formula & space group & method & average hole effective mass [mₑ] \\
\hline
wurtzite MgTe & P63mc & r²SCAN+rVV10, without spin-orbit coupling, averaged at 300 K, over all directions & 1.33 \\
CaMg$_2$AsP & P2/c & r²SCAN, without spin-orbit coupling, averaged at 300 K, over all directions & 0.48 \\